First-principles data

GGA-PBEsol predicts that ordered Mg0.5Cd0.5S0.75Se0.25 (P4/mmm) has an elastic stiffness coefficient c33 of 144.1 GPa, an elastic stiffness coefficient c44 of 38.58 GPa, a Voigt-Reuss-Hill Poisson ratio ν_VRH of 0.272, an aggregate compressional wave velocity VP of 5.314 km/s, a shear sound speed (polycrystalline) of 2.974 km/s and a Debye temperature from elastic constants of 366.8 K. GGA-PBEsol predicts that Pt5Zn (P4/mmm) has an elastic stiffness coefficient c33 of 314.2 GPa, an elastic stiffness coefficient c44 of 79.77 GPa, a Voigt-Reuss-Hill Poisson ratio ν_VRH of 0.378, an aggregate compressional wave velocity VP of 4.212 km/s, a shear sound speed (polycrystalline) of 1.866 km/s and a Debye temperature from elastic constants of 256.0 K. HSE predicts that Nb6WCN6 (P3m1) has an elastic stiffness coefficient c33 of 881.2 GPa, an elastic stiffness coefficient c44 of 252.7 GPa and a Voigt-Reuss-Hill Poisson ratio ν_VRH of 0.218. GGA-PBEsol gives CaBi2O6 (P-31m) an elastic stiffness coefficient c33 of 85.58 GPa, an elastic stiffness coefficient c44 of 38.88 GPa, a Voigt-Reuss-Hill Poisson ratio ν_VRH of 0.297, an aggregate compressional wave velocity VP of 4.494 km/s, a shear sound speed (polycrystalline) of 2.413 km/s and a Debye temperature from elastic constants of 327.4 K. vdW-DF-cx predicts that Zr2V3Al (R-3m) has an elastic stiffness coefficient c33 of 239.8 GPa, an elastic stiffness coefficient c44 of 50.85 GPa and a Voigt-Reuss-Hill Poisson ratio ν_VRH of 0.359. GGA-PBEsol gives Y3Cu2Al (P4/mmm) an elastic stiffness coefficient c33 of 107.4 GPa, an elastic stiffness coefficient c44 of 42.41 GPa, a Voigt-Reuss-Hill Poisson ratio ν_VRH of 0.291, an aggregate compressional wave velocity VP of 4.675 km/s, a shear sound speed (polycrystalline) of 2.538 km/s and a Debye temperature from elastic constants of 305.6 K. GGA-PBEsol predicts that BaZnGa (P63/mmc) has an elastic stiffness coefficient c33 of 56.40 GPa, an elastic stiffness coefficient c44 of 13.69 GPa, a Voigt-Reuss-Hill Poisson ratio ν_VRH of 0.332, an aggregate compressional wave velocity VP of 3.233 km/s, a shear sound speed (polycrystalline) of 1.623 km/s and a Debye temperature from elastic constants of 179.5 K. r²SCAN gives Pt6Al8Si (R-3) an elastic stiffness coefficient c33 of 314.6 GPa, an elastic stiffness coefficient c44 of 96.69 GPa, a Voigt-Reuss-Hill Poisson ratio ν_VRH of 0.282, an aggregate compressional wave velocity VP of 5.414 km/s, a shear sound speed (polycrystalline) of 2.983 km/s and a Debye temperature from elastic constants of 394.4 K.